Computed values

Hf₂Sn₃Se₁₀ (P3̄m1) by r²SCAN+D3(BJ) → computed VBM–CBM gap 0.79 eV
MoPdPt (Cmmm) by HSE06 → computed VBM–CBM gap 0.00 eV
Ga₂Al₄Sb₅P (P3m1) by evGW0@r²SCAN → computed VBM–CBM gap 0.80 eV
LiNbO₂ (lithium niobite) (P6₃/mmc), +3% uniaxial strain along [1-100], other dimensions held by HSE06 → computed VBM–CBM gap 2.17 eV